First-principles data

free film of body-centred tetragonal (P42/mnm) ZnO, at a water chemical potential of -1.5 eV relative to the isolated molecule at 0 K, considering bulk and surface energies only / r²SCAN on r²SCAN+rVV10 geometries (remark: the same calculation in r2SCAN+rVV10 missed its lab check; rough under about 2 nm) / thickness below which it is more stable than the wurtzite (P63mc) phase (at that phase's density) 1.6 nm